| crystal | symmetry | system | method | remark | formation energy [eV] |
|---|---|---|---|---|---|
| ZrSeTe | P3m1 | neutral Se-on-Zr antisite, 27-atom cell, from the pure elements | PBE+D3(BJ) | - | 3.84 |
| C16 Zr2Ni | I4/mcm | neutral H in an interstitial position, 24-atom host supercell, Ni-rich regime | PET-OMat-S (machine-learned potential) | - | -0.47 |
| rhombohedral BaTiO3 | R3m | neutral Ti-site vacancy, (0001) biaxial strain ε = +1.2%, 35-atom cell, relative to the pure elements | MACE-MPA-0 (machine-learned potential) | - | 13.05 |
| Ge11Si | P1 | neutral Ge-site vacancy (site 11 of 11), 24-atom host supercell, Si-rich regime | PBE | doubtful | 2.18 |
| WSeTe | - | neutral Te-site vacancy in a sheet, 36-atom host supercell, chemical potentials taken from the elemental phases | PBE | doubtful | 1.91 |
| Al3Ag | Pm-3m | neutral Ag-site vacancy, 32-atom host supercell, Al-rich regime | TPSS | doubtful: it includes the strain energy of another functional's geometry | 0.89 |
| TaNb3Sb4 | Pmm2 | neutral Sb vacancy (site 4 of 4), 32-atom cell, from the pure elements | MACE-MPA-0 (machine-learned potential) | - | 2.83 |
| In2Ga3PAs4 | Cm | neutral As-on-In antisite (next to 1 As and 3 P), 30-atom host supercell, chemical potentials taken from the elemental phases | rSCAN | doubtful: it includes the strain energy of another functional's geometry | 2.24 |
| sphalerite-type CdSe | - | neutral Se-site vacancy, 32-atom host supercell, Se-rich regime | PBEsol | - | 2.97 |
| rhombohedral BN | - | neutral N-site vacancy, 50-atom host supercell, N-rich regime | rVV10 | - | 7.76 |
| W4Se7Te | P3m1 | neutral W vacancy (site 3 of 4), 36-atom cell, from the pure elements | PBEsol | doubtful: it includes the strain energy of another functional's geometry | 4.87 |
| InGaZnO4 | R3m | neutral Zn-site vacancy, 28-atom host supercell, chemical potentials taken from the elemental phases | PBE | doubtful: it includes the strain energy of another functional's geometry | 5.77 |
| AlN | R-3m | neutral Al vacancy, under +0.8% of biaxial strain in the (111) plane, 32-atom cell, N-rich | PBEsol | - | 5.10 |
| TaNbCN | P3m1 | neutral Ta-site vacancy, 36-atom host supercell, chemical potentials taken from the elemental phases | PBE | doubtful: it includes the strain energy of another functional's geometry | 2.14 |
| rock-salt ZrC | Fm-3m | neutral C vacancy, 32-atom cell, Zr-rich | PBEsol | doubtful: it includes the strain energy of another functional's geometry | -0.73 |
| Hg2AsI | R3m | neutral Hg-on-I antisite, 28-atom cell, from the pure elements | PBE | - | 1.73 |
| YSc3AlN5 | R3m | neutral native N interstitial, 30-atom host supercell, chemical potentials taken from the elemental phases | r²SCAN | - | 2.85 |
| MgZn5O6 | R3 | neutral Zn vacancy (site 3 of 3), 24-atom cell, from the pure elements | SevenNet-l3i5 (machine-learned potential) | - | 5.32 |
| TlInS2-II | - | neutral In-site vacancy, 28-atom host supercell, chemical potentials taken from the elemental phases | revPBE | doubtful: it includes the strain energy of another functional's geometry | 3.82 |
| Bi2SbTe3 | P3m1 | neutral Sb-on-Bi antisite (site 4 of 4), 36-atom host supercell, chemical potentials taken from the elemental phases | SevenNet-0+D3(BJ) (machine-learned potential) | - | 0.07 |
| TiW2 | Cmmm | neutral W-site vacancy (site 3 of 3), 36-atom host supercell, W-rich regime | PBE | - | 3.22 |
| KPd2O3 | R-3m | neutral Pd-site vacancy (6-fold site), 24-atom host supercell, chemical potentials taken from the elemental phases | LDA | doubtful: it includes the strain energy of another functional's geometry | 2.84 |
| WMoSe2Te2 | P-6m2 | neutral Se vacancy, 24-atom cell, from the pure elements | r²SCAN+rVV10 | doubtful: it includes the strain energy of another functional's geometry | 3.60 |
| Rb4GaVF12 | P-3m1 | neutral F-site vacancy (1-fold site), 36-atom host supercell, chemical potentials taken from the elemental phases | PBEsol | - | 3.09 |
| PbSnTe2 | P-1 | neutral Pb-site vacancy, 32-atom host supercell, chemical potentials taken from the elemental phases | MACE-MPA-0 (machine-learned potential) | - | 0.91 |
| CuAg7O4 | R-3m | neutral native Ag interstitial, 24-atom host supercell, chemical potentials taken from the elemental phases | PBEsol | - | 1.07 |
| Ge3Si3C2 | P3m1 | neutral C vacancy (next to 1 Ge and 3 Si), 32-atom cell, from the pure elements | r²SCAN | doubtful: it includes the strain energy of another functional's geometry | -1.76 |
| Te | C2 | neutral Te vacancy (site 2 of 2), (11-20) biaxial strain ε = -2%, 24-atom cell, relative to the pure elements | MACE-MPA-0+D3(BJ) (machine-learned potential) | - | 0.60 |
| Ti2WSi6 | C222 | neutral Ti-on-W antisite, 36-atom host supercell, chemical potentials taken from the elemental phases | optB88-vdW | doubtful: it includes the strain energy of another functional's geometry | -0.61 |
| MgZnO2 | C2 | neutral Mg-on-Zn antisite (site 2 of 3), 36-atom cell, from the pure elements | PBEsol | - | -2.38 |
| InGa2P3 | P63mc | neutral Ga-on-P antisite (next to 4 Ga), 36-atom cell, from the pure elements | r²SCAN | - | 2.60 |
| Rb3TaO8 | I-42m | neutral Rb vacancy (8-fold site), 24-atom cell, from the pure elements | LDA | - | 4.39 |